formula; symmetry; functional; result
CrLiGeO4; No. 74; r2SCAN+U; ⟨μ_spin(Cr)⟩ including induced moments 3 μ_B
SrRu2AsP; I4mm; r2SCAN; "G-modulus 48.3 GPa; Young's modulus 123 GPa; Poisson's ratio σ 0.27; mass density 6.88 g/cm^3; inverse volume compressibility 77.9 GPa; universal elastic anisotropy index 2.0"